Computed values

Crystal & Symmetry & System & Method & non-dissociative H2 adsorption energy with the r2SCAN functional [eV] \\
\hline
La3Au4Ge4 (lanthanum gold germanide) & Immm, no. 71 & (107) slab & DFT (r2SCAN) & -0.13 \\